formula & case & method & remark & result \\
\hline
substitutional Ti on the Si site 0.6 Å below the Ni-terminated δ-Ni$_2$Si(100) surface & axes chosen so that b < a < c & BEEF-vdW on rescaled rev-vdW-DF2 geometries & the same calculation in rev-vdW-DF2 missed its lab check on pure metals; the clean slab may be magnetic & substitution energy (Ti taken from solid Ti, Si returned to solid Si) 0.87 eV \\
W substituting for one Co atom at a depth of 3.0 Å in Co/Si-terminated CoSi(100) & - & rev-vdW-DF2 & this method missed its lab check on pure metals; the clean slab may be magnetic & substitution energy (W taken from solid W, Co returned to ferromagnetic solid Co) 2.19 eV \\
Sn in place of one Al atom 2.1 Å below the Al/Co-terminated CoAl(110) surface & - & rev-vdW-DF2 & this method missed its lab check on pure metals & substitution energy (Sn taken from solid α-Sn, Al returned to solid Al) 1.68 eV; segregation energy (from the like site 4.1 Å deep, negative if this site is favored) -0.21 eV \\
MnP-type RhSi(011) slab in which one Rh atom 0.8 Å below the Si-terminated surface is replaced by W & axes chosen so that b < a < c & rev-vdW-DF2 & this method missed its lab check on pure metals & substitution energy (W taken from solid W, Rh returned to solid Rh) 2.86 eV; segregation energy (from the like site 3.3 Å deep, negative if this site is favored) 0.44 eV \\
Ti(0001) with one Ti atom 4.5 Å below the surface replaced by Hf & - & rev-vdW-DF2 & this method missed its lab check on pure metals; magnetic, but relaxed without spin & substitution energy (Hf taken from solid Hf, Ti returned to solid Ti) 0.12 eV \\
Al-terminated RuAl(100) with one Ru atom 1.3 Å below the surface replaced by B & off-site relaxation of B & r2SCAN+rVV10 on rescaled rev-vdW-DF2 geometries & the same calculation in rev-vdW-DF2 missed its lab check on pure metals & substitution energy (B taken from gaseous BH3 minus 3/2 H2, Ru returned to solid Ru) 1.77 eV; segregation energy (from the like site 4.3 Å deep, negative if this site is favored) 0.40 eV \\
Si-terminated ZrSi$_2$(021) with one Zr atom 4.6 Å below the surface replaced by Ru & axes c < a < b & RPBE on rescaled rev-vdW-DF2 geometries & the same calculation in rev-vdW-DF2 missed its lab check on pure metals & substitution energy (Ru taken from solid Ru, Zr returned to solid Zr) 2.49 eV \\
I in place of one Si atom in the top plane of the Si-terminated C49-TiSi2(021) surface & axes a < c < b, I relaxes off the site & rev-vdW-DF2 & this method missed its lab check on pure metals; the real surface would probably be partly covered by its own adatoms & substitution energy (I taken from gaseous HI minus ½ H2, Si returned to solid Si) -1.75 eV; segregation energy (from the like site 5.4 Å deep, negative if this site is favored) -4.98 eV \\
Sn in place of one Ru atom 0.8 Å below the stepped Ru(10-15) surface & - & rev-vdW-DF2 & this method missed its lab check on pure metals & substitution energy (Sn taken from solid α-Sn, Ru returned to solid Ru) -1.49 eV; segregation energy (from the like site 3.9 Å deep, negative if this site is favored) -2.16 eV \\
Ir(111) with one top-layer Ir atom replaced by Zn & - & RPBE on rescaled rev-vdW-DF2 geometries & the same calculation in rev-vdW-DF2 missed its lab check on pure metals & substitution energy (Zn taken from solid Zn, Ir returned to solid Ir) -0.71 eV; segregation energy (from the like site 4.4 Å deep, negative if this site is favored) -0.86 eV \\
Rh(110) with one Rh atom 5.2 Å below the surface replaced by C & off-site relaxation of C & BEEF-vdW on rescaled rev-vdW-DF2 geometries & the same calculation in rev-vdW-DF2 missed its lab check on pure metals & substitution energy (C taken from gaseous CH4 minus 2 H2, Rh returned to solid Rh) 3.31 eV \\
Ni-substituted NbSi$_2$(10$\bar{1}$2) (Si-terminated, one Si → Ni, site depth 4.1 Å) & - & RPBE on rescaled rev-vdW-DF2 geometries & the same calculation in rev-vdW-DF2 missed its lab check on pure metals & substitution energy (Ni taken from ferromagnetic solid Ni, Si returned to solid Si) 1.24 eV \\
C-doped ferromagnetic Ni(100) (one Ni site substituted, 1.7 Å below the surface) & off-site relaxation of C & RPBE on rescaled rev-vdW-DF2 geometries & the same calculation in rev-vdW-DF2 missed its lab check on pure metals & substitution energy (C taken from gaseous CH4 minus 2 H2, Ni returned to ferromagnetic solid Ni) 2.16 eV; segregation energy (from the like site 5.2 Å deep, negative if this site is favored) -1.17 eV \\
F in place of one Mo atom 1.4 Å below the Mo(100) surface & F relaxes off the site & RPBE on rescaled rev-vdW-DF2 geometries & the same calculation in rev-vdW-DF2 missed its lab check on pure metals; metastable, as a structure with a displaced host atom lies over 1 eV lower & substitution energy (F taken from gaseous HF minus ½ H2, Mo returned to solid Mo) 3.83 eV; segregation energy (from the like site 4.6 Å deep, negative if this site is favored) -0.59 eV \\
substitutional Hf on the Ta site in amorphous Ta$_4$N$_5$ & averaged over sites & PBEsol on r2SCAN geometries & not checked against measurements; a learned potential made the glass & substitution energy (against bulk Hf and bulk Ta) -1.07 eV \\
Br in place of one Al atom in the top plane of the Al-terminated Al3Ti(110) surface & Br relaxes off the site & r2SCAN+rVV10 on rescaled rev-vdW-DF2 geometries & the same calculation in rev-vdW-DF2 missed its lab check on pure metals & substitution energy (Br taken from gaseous HBr minus ½ H2, Al returned to solid Al) -0.55 eV; segregation energy (from the like site 5.4 Å deep, negative if this site is favored) -2.82 eV \\
Rh in place of one Al atom 4.7 Å below the Al-terminated θ-CuAl2(001) surface & - & rev-vdW-DF2 & this method missed its lab check on pure metals & substitution energy (Rh taken from solid Rh, Al returned to solid Al) -0.84 eV \\
C in place of one Si atom in the top plane of the Ni/Si-terminated NiSi(010) surface & axes b < a < c & rev-vdW-DF2 & this method missed its lab check on pure metals & substitution energy (C taken from gaseous CH4 minus 2 H2, Si returned to solid Si) 3.44 eV; segregation energy (from the like site 5.0 Å deep, negative if this site is favored) -0.66 eV \\
F in place of one Sc atom in the top plane of the Sc-terminated ScSi(010) surface & axes c < a < b, F relaxes off the site & rev-vdW-DF2 & this method missed its lab check on pure metals; run without spin, though it may be magnetic; metastable, as the impurity lies over 1 eV lower away from the site & substitution energy (F taken from gaseous HF minus ½ H2, Sc returned to solid Sc) 2.37 eV; segregation energy (from the like site 4.8 Å deep, negative if this site is favored) 0.00 eV \\
Si-terminated NiSi$_2$(111) with one Ni atom 0.7 Å below the surface replaced by Rh & - & r2SCAN+rVV10 on rescaled rev-vdW-DF2 geometries & the same calculation in rev-vdW-DF2 missed its lab check on pure metals & substitution energy (Rh taken from solid Rh, Ni returned to ferromagnetic solid Ni) -0.49 eV; segregation energy (from the like site 3.8 Å deep, negative if this site is favored) 0.12 eV \\
As-substituted TaSi$_2$(10$\bar{1}$2) (Si-terminated, one Si → As, site depth 1.9 Å) & - & rev-vdW-DF2 & this method missed its lab check on pure metals & substitution energy (As taken from gaseous AsH3 minus 3/2 H2, Si returned to solid Si) -0.50 eV; segregation energy (from the like site 4.2 Å deep, negative if this site is favored) -0.13 eV \\
Si-terminated Mo$_3$Si(110) with one Mo atom 2.4 Å below the surface replaced by In & - & r2SCAN+rVV10 on rescaled rev-vdW-DF2 geometries & the same calculation in rev-vdW-DF2 missed its lab check on pure metals & substitution energy (In taken from gaseous InH3 minus 3/2 H2, Mo returned to solid Mo) 0.72 eV; segregation energy (from the like site 4.1 Å deep, negative if this site is favored) -0.10 eV \\
Cu(110) with one top-layer Cu atom replaced by Ag & - & RPBE on rescaled rev-vdW-DF2 geometries & the same calculation in rev-vdW-DF2 missed its lab check on pure metals & substitution energy (Ag taken from solid Ag, Cu returned to solid Cu) -0.20 eV; segregation energy (from the like site 3.7 Å deep, negative if this site is favored) -0.62 eV \\
Ru in place of one N atom 2.4 Å below the N-terminated ε-TaN(10-11) surface & off-site relaxation of Ru & BEEF-vdW on rescaled rev-vdW-DF2 geometries & the same calculation in rev-vdW-DF2 missed its lab check on pure metals; metastable, as a structure with a displaced host atom lies over 1 eV lower & substitution energy (Ru taken from solid Ru, N returned to gaseous NH3 minus 3/2 H2) 6.04 eV; segregation energy (from the like site 4.8 Å deep, negative if this site is favored) -0.52 eV \\
Si-terminated PtSi(011) with one Pt atom 1.0 Å below the surface replaced by Ge & b < a < c setting, Ge relaxes off-site & r2SCAN+rVV10 on rescaled rev-vdW-DF2 geometries & the same calculation in rev-vdW-DF2 missed its lab check on pure metals & substitution energy (Ge taken from solid Ge, Pt returned to solid Pt) 1.94 eV; segregation energy (from the like site 4.0 Å deep, negative if this site is favored) -1.56 eV \\
Pd(111) with one Pd atom 4.5 Å below the surface replaced by Mg & - & r2SCAN+rVV10 on rescaled rev-vdW-DF2 geometries & the same calculation in rev-vdW-DF2 missed its lab check on pure metals & substitution energy (Mg taken from solid Mg, Pd returned to solid Pd) -2.17 eV \\
O in place of one Ti atom 4.2 Å below the TiN(100) surface & off-site relaxation of O & BEEF-vdW on rescaled rev-vdW-DF2 geometries & the same calculation in rev-vdW-DF2 missed its lab check on pure metals; run without spin, though it may be magnetic & substitution energy (O taken from gaseous H2O minus H2, Ti returned to solid Ti) 6.37 eV \\
one titanium atom incorporated on the molybdenum sublattice of tetragonal MoSi$_2$ at 3.1 Å below the silicon-terminated (112) face & - & r2SCAN+rVV10 on rescaled rev-vdW-DF2 geometries & the same calculation in rev-vdW-DF2 missed its lab check on pure metals & substitution energy (Ti taken from solid Ti, Mo returned to solid Mo) 0.41 eV; segregation energy (from the like site 5.0 Å deep, negative if this site is favored) -0.14 eV \\
As_Ir defect 0.3 Å beneath the Al/Ir-terminated (110) surface of IrAl & off-site relaxation of As & RPBE on rescaled rev-vdW-DF2 geometries & the same calculation in rev-vdW-DF2 missed its lab check on pure metals & substitution energy (As taken from gaseous AsH3 minus 3/2 H2, Ir returned to solid Ir) 0.48 eV; segregation energy (from the like site 4.4 Å deep, negative if this site is favored) -2.65 eV \\
RuSi(110) (CsCl prototype, Ru/Si termination) with Ag on one Si site 2.1 Å deep & - & rev-vdW-DF2 & this method missed its lab check on pure metals & substitution energy (Ag taken from solid Ag, Si returned to solid Si) 3.05 eV; segregation energy (from the like site 4.2 Å deep, negative if this site is favored) 0.20 eV \\
substitutional Cu on the Ru site in amorphous Ru$_{80}$P$_{20}$ & averaged over sites & PBEsol on r2SCAN geometries & not checked against measurements; a learned potential made the glass & substitution energy (against bulk Cu and bulk Ru) 0.32 eV \\
W in place of one Si atom 1.9 Å below the Co/Si-terminated CoSi2(110) surface & - & RPBE on rescaled rev-vdW-DF2 geometries & the same calculation in rev-vdW-DF2 missed its lab check on pure metals & substitution energy (W taken from solid W, Si returned to solid Si) 0.80 eV; segregation energy (from the like site 3.8 Å deep, negative if this site is favored) -0.19 eV \\